At the r2SCAN+rVV10 level, wurtzite GaN co-doped with Ca (16.7% of cation sites) and Ti (16.7% of cation sites) (no applied stress, one quasirandom Ga$_{32}$Ca$_8$Ti$_8$N$_{48}$ supercell, single-domain homogeneous reversal by way of the h-BN-type structure) (remark: this method missed its lab check; real films switch at far lower fields) shows an intrinsic coercive field from the path's steepest slope (forward) of 26.7 MV/cm and an intrinsic coercive field from the path's steepest slope (backward) of 26.5 MV/cm.

According to r2SCAN+rVV10, tetragonal (P42/nmc) HfO2 with Ba on 6.25% of the cation sites and compensating vacancies on 3.12% of the O sites (clamped to the polar phase's (001) plane at 0% biaxial strain, in its own lowest orientation, one quasi-random Hf30Ba2O62 cell) (remark: not checked against measurements; the tetragonal cell is distorted, and is tetragonal only on average) has a shortest edge of the pseudocubic cell of 5.013 Å, a middle edge of the pseudocubic cell of 5.108 Å and a longest edge of the pseudocubic cell of 5.278 Å.

According to rev-vdW-DF2, the decomposition of adsorbed CCCC to adsorbed CCC and adsorbed atomic carbon over the Ni-terminated (100) surface of δ-Ni$_2$Si (lattice constants b < a < c) has a C-C distance in the transition state (breaking bond) of 2.09 Å, a magnitude of the transition state's imaginary frequency (rigid slab) of 319 cm-1, a net Bader charge on the adsorbate in the transition state of -1.99 e and a zero-point correction to the forward barrier of -0.09 eV.

At the transition-state theory on rev-vdW-DF2//r2SCAN+rVV10 level, the reaction N-H* + SiMe3Cl → N-SiMe2Cl* + CH4 (first ligand exchange) on β-Si3N4(0001) with 6.0 NH2 and 6.0 NH per nm² (1.50 nm² cell) (remark: r2SCAN+rVV10 missed its lab check on barriers; a higher saddle may lie on the way) shows a log10 of the rate of crossing the barrier in s⁻¹ (from the gas at 1 Torr, per free site, 100 °C) of -24.7, a log10 of the rate of crossing the barrier in s⁻¹ (from the gas at 1 Torr, per free site, 200 °C) of -19.6, a log10 of the rate of crossing the barrier in s⁻¹ (from the gas at 1 Torr, per free site, 300 °C) of -16.3, a log10 of the rate of crossing the barrier in s⁻¹ (from the gas at 1 Torr, per free site, 400 °C) of -13.9, a log10 of the rate constant of crossing the barrier in s⁻¹ (from the adsorbed state, 100 °C) of -17.8 and a log10 of the rate constant of crossing the barrier in s⁻¹ (from the adsorbed state, 200 °C) of -11.8.

At the LDA level, wurtzite-structure ZnO with 66.7% of its cation sites occupied by Mg (stress-free, Mg$_{32}$Zn$_{16}$O$_{48}$ SQS supercell, one configuration) (remark: the same calculation in r2SCAN+rVV10 missed its lab check) shows an optical permittivity perpendicular to c of 3.42 and an optical permittivity along c of 3.50.

According to HSE06, fcc silver (remark: not checked against measurements) has a ballistic conductance per area (across the (001) plane) of 0.849 ×10¹⁵ S/m², a ballistic conductance per area (across the (110) plane) of 0.905 ×10¹⁵ S/m², a ballistic conductance per area (across the (111) plane) of 0.866 ×10¹⁵ S/m² and a ballistic conductance per area (mean over all planes) of 0.878 ×10¹⁵ S/m².

According to r²SCAN, an O atom (bonded to 1 In, 1 Ga and 2 Zn; 2.47 Å from the defect) at interstitial H (charge -1; as a hydroxyl; nearest metals In at 2.5 Å, Zn at 2.6 Å, In at 2.6 Å, Ga at 2.8 Å and Zn at 2.8 Å) in amorphous InGaZnO4 (cooled at 3 K/ps) (remark: such values missed their lab check; a learned potential made the glass; it may ionize in a larger cell; metals trap two of the electrons, and in HSE06 such forms are almost never as stable as charge +1) has a quadrupole coupling C_Q of ¹⁷O of 3.23 MHz and a field-gradient asymmetry η of 0.64.

At the rev-vdW-DF2 level, Ti(cyclo[CCHCHCHCH])(CH3)2Cp adsorbed on Si-terminated TiSi(210) (axes b < c < a) shows a net Bader charge on the adsorbate of -1.01 e, a work function change on adsorption (one adsorbate per 1.95 nm²) of -0.54 eV and a highest harmonic wavenumber of the adsorbate of 3160 cm-1.

According to LDA on r2SCAN+rVV10 geometries, a shorted capacitor of polar (Pca21) ZrO2 (001) between Nb(110) electrodes (8 cation planes thick, bcc Nb strained to fit the film, abrupt single-domain model, polarization counted from cubic fluorite) (remark: not checked against measurements) has an out-of-plane electric field in the film (negative if it opposes the polarization) of -1.4 MV/cm.

At the r²SCAN level, Cu substituting for Rh at the Σ3 (112)[1$\bar{1}$0] symmetric tilt grain boundary in RhAl with the CsCl structure (solute at the most compressed Rh site of the GB, 1 atom per 0.87 nm²) (remark: not checked against measurements) shows a segregation energy from a substitutional site in bulk RhAl (negative if bound) of -0.09 eV.

At the HISS level, F incorporated on the N sublattice in wurtzite gallium nitride (space group P6$_3$mc) (total magnetization (μB): 0 for q = +2, 1 for q = +1) (remark: one charge is never the lowest (negative U); one vibration describes it poorly; such barriers missed their lab check, and real ones can be far lower) shows a classical capture barrier from the configuration-coordinate curves (hole capture at charge +1) of 1.08 eV.

According to CCSD(T)//ωB97X-D3(BJ), the gas-phase ion-pair formation e⁻ + O2CH → HCO⁺ + O⁻ + e⁻ (parent molecule: the neutral radical of the formato ligand) (remark: not checked against measurements) has a thermochemical threshold energy at 0 K of 10.85 eV.